Simulation summary

| Compound | Space group | Case | Method | Result | measured |
|---|---|---|---|---|---|
| HfOF2 | I4122 | - | r2SCAN+rVV10 | formation energy -3.87 eV/atom | - |
| Eu2InN | Cmcm | - | r²SCAN | density 7.79 g/cm³; energy above competing phases -23 meV/atom; cohesive energy 3.81 eV/atom; states at Fermi level 1.16 per eV per atom | - |
| CuMoTe2Cl | P-3m1, trigonal | - | HSE06 | calculated band gap 1.22 eV | - |
| Cs3Sn2I9 | R3m | - | r2SCAN+rVV10 | density 4.83 g/cm³; energy above competing phases 15 meV/atom; cohesive energy 2.66 eV/atom; states at Fermi level 0.26 per eV per atom | - |
| TlThF5 | P21/m, monoclinic | - | r²SCAN | volume 17.1 Å³/atom | - |
| SbAsTeS | P21/m | - | r2SCAN+rVV10 | density 5.35 g/cm³; energy above competing phases 51 meV/atom; cohesive energy 2.97 eV/atom; states at Fermi level 0.04 per eV per atom | - |
| TlBi2O4Br | P4/mmm, tetragonal | - | r2SCAN+rVV10 | density 9.26 g/cm³; energy above competing phases -11 meV/atom; cohesive energy 3.74 eV/atom | - |
| Pb3Pa2O8 | I4/mmm, tetragonal | - | HSE06 | calculated band gap 2.85 eV | - |
| KMgInAs2 | I-4m2, tetragonal | - | HSEsol | calculated band gap 1.05 eV | - |
| U4FeSi3 | I4/mcm | - | r²SCAN | largest atomic moment 2.95 μB; magnetisation 0.11 T; size of the spin polarisation at Fermi level 28 %; lead of parallel spins over the best other order 12 meV per magnetic atom | - |
| ordered Hf1.5Zr1.5Te3S2 | R-3m, rhombohedral | spin polarization neglected | r2SCAN+rVV10 | volume 25.5 Å³/atom | - |
| CuNi2InS4 | I-42m, tetragonal | - | r²SCAN | density 4.68 g/cm³; cohesive energy 3.92 eV/atom | - |
| Sr2LuSbO6 | C2/m, monoclinic | - | DD-r2SCANH with spin-orbit coupling | excess of the least direct gap over the band gap by DD-r2SCANH 0.16 eV | - |
| CsMnTaS4 | I-4, tetragonal | - | r²SCAN | formation energy -1.26 eV/atom | - |
| Na6Ru3O10 | C2 | - | r²SCAN | largest atomic moment 1.42 μB; magnetisation 0.00 T; lead of parallel spins over the best other order -60.7 meV per magnetic atom | - |
| Ta3WOs4B2 | P4/mbm | - | PBE | volume 14.0 Å³/atom | - |
| TiRh3B | Pm-3m, cubic | - | r²SCAN | density 9.22 g/cm³; energy above competing phases 159 meV/atom; states at Fermi level 0.164 per eV per atom | - |
| NaRaSeF | R-3m, rhombohedral | - | HSE06 | calculated least direct gap 3.42 eV; density 5.19 g/cm³ | - |
| TiTa3Nb3Mo | Pmm2, orthorhombic | - | r2SCAN+rVV10 | density 11.53 g/cm³; cohesive energy 7.04 eV/atom; states at Fermi level 1.40 per eV per atom | - |
| Ni3Al7 | Im-3m, cubic | - | PBEsol, Reuss's bound at 300 K | Reuss bulk modulus at 300 K by PBEsol 118 GPa | - |
| α-MnS | Fm-3m, cubic | - | r2SCAN+rVV10 fit to orders | magnon bandwidth by the fit to orders 44 meV; Curie-Weiss temperature by the fit to orders -679 K; magnon speed by the fit to orders 19.2 km/s | Curie-Weiss temperature -528 K (fcc lattice of Mn ions) |
| LiAg2TiCl6 | C2/m | - | r2SCAN+U+rVV10 | density 3.65 g/cm³; energy above competing phases 33 meV/atom | - |
| Ti2RePd | Fm-3m, cubic | - | PBE | formation energy -0.47 eV/atom | - |
| 6H-Ba3YRu2O9 | - | - | r²SCAN | volume 14.6 Å³/atom | - |